Fe substituting for Mn (site 2 of 2) in MnBi2S4 in P-1 (1 in 4) was studied in r2SCAN (remark: not the ground state), where its a-axis lattice constant equals 3.922 Å, its b-axis length equals 6.625 Å, its unit-cell parameter c equals 13.61 Å, its mean dopant–neighbour distance over the 6 closest atoms equals 2.578 Å and its relative change in mean atomic volume equals -0.726 %.
Within EAM (force field), the (11-20) surface of Pd2NiAu in R-3m (5.5 Å film) is found to have a surface formation energy of 1.5 J m⁻².
Within HSE06, the (1 0 1) Pt4AuCu surface in P4/mmm (film thickness 10.7 Å) (remark: doubtful: it includes the strain energy of another functional's geometry) is found to have a surface formation energy of 1.6 J m⁻².
Within PBEsol, La5Si2O12 in C2/m is found to have a DOS near EF (about ±0.4 eV) of 0.576 states/eV per atom, a G_VRH of 55.58 GPa, an E_VRH of 148.1 GPa, an isotropic Poisson ratio (VRH) of 0.332, an aggregate compressional wave velocity VP of 6.143 km/s and a transverse elastic wave velocity in the polycrystal of 3.082 km/s.
Within PBEsol, ordered In0.5Ga0.5Te0.5S0.5 in Ima2 is found to have an atomic volume of 26 A^3/atom.
Within PBEsol, the (11-20) Zr3N surface in R-3c (film thickness 14.0 Å) is found to have a surface formation energy of 2.4 J m⁻².
Within PBEsol+SOC, Ce on the Ti site (Ce_{Ti}) in TiS2 in I41/amd (1 out of 8) is found to have a calculated energy gap between occupied and unoccupied states of 0.000 eV.
Ta on the Zr site (Ta_{Zr}) in Zr4Ru7Si6 in Im-3m (1 out of 8) was studied in OFR2 (remark: doubtful: it includes the strain energy of another functional's geometry), where its substitutional energy equals 1.2 eV.
Mg3Y3IrZn2 in P-62m was studied in PET-MAD-S 1.6 (machine-learned potential), where its incompressibility equals 57 GPa.
Within r2SCAN, SrV3O7 in Pmmn is found to have a calculated largest energy gap near the Fermi level of 1.512 eV and a calculated energy gap between occupied and unoccupied states of 1.412 eV.
LaScPd10Ge4 in C2/m was studied in r2SCAN, where its formation energy equals -0.6 eV per atom.
Within r2SCAN, HgAl2Te2Se2 in P1 is found to have an atomic volume of 30 A^3/atom.
beta-TaNO in P21/c was studied in HSE06, where its calculated band gap Eg equals 3.1 eV. In the lab, it shows a band gap of 2.5 eV (approximate value).
ordered Sr0.25Ca0.75O3 in C2 was studied in PBEsol, where its formation energy equals -1.5 eV per atom.
The (11-20) surface of Co4NiCu in P3m1 (6.1 Å film) was studied in PBEsol, where its nearest-neighbor distance averaged over all atoms equals 2.367 Å, its film thickness (nucleus to nucleus) equals 4.903 Å and its minimum nearest-neighbour distance equals 2.303 Å.
Within PBEsol+DMFT, a neutral Mn monovacancy (V_{Mn}) in Li2MnF5 in C2/c (32-atom host supercell) is found to have a long-time d-shell moment in the paramagnet (maximum over sites) of 2.950 μ_B and a largest instantaneous d-shell moment m_inst of 3.104 μ_B.
ordered AgAlTe0.5Se1.5 in Fmm2 was studied in PET-OMat-S+D3(BJ) (machine-learned potential), where its incompressibility equals 54 GPa.
the (1 1 0) ZrTiPdIn surface in P4mm (film thickness 12.8 Å) was studied in HSE06, where its calculated band gap Eg equals 0.0 eV.
Within rev-vdW-DF2, a neutral C interstitial in Ca2AgGa5 in P21/m (32-atom cell) is found to have a DOS near EF (about ±0.4 eV) of 0.313 states/eV per atom.
As on the Te site (As_{Te}) (site 1 of 3) in ordered W0.5Mo0.5S0.5Te1.5 in Cm (1 out of 12) was studied in rVV10 (remark: doubtful: it relaxed to a cell whose proportions differ from the given one's by over 8%), where its net spin magnetisation per cell equals 0.435 μ_B and its largest atomic spin magnetic moment equals 0.074 μ_B.
A neutral Ga monovacancy (V_{Ga}) in ordered MgIn0.5Ga0.5 in P4/mmm (32-atom simulation cell, with respect to the elemental phases) was studied in GAM, where its E_form equals 1.8 eV.
the (1 0 0) Cd5HgTe6 surface in C2 (film thickness 6.9 Å) was studied in HSE06, where its calculated direct band gap equals 2.056 eV.
The (100) surface of HgGeSe in P21/m (7.9 Å film) was studied in PBEsol, where its nearest-neighbor distance averaged over all atoms equals 2.694 Å, its film thickness (nucleus to nucleus) equals 6.602 Å and its minimum nearest-neighbour distance equals 2.586 Å.
Within LDA, Mn3Se4Te2 in P3m1 is found to have a DOS near EF (about ±0.4 eV) of 0.739 states/eV per atom, a spin polarization near the Fermi level of -20.74 % and a largest atomic spin magnetic moment of 3.002 μ_B.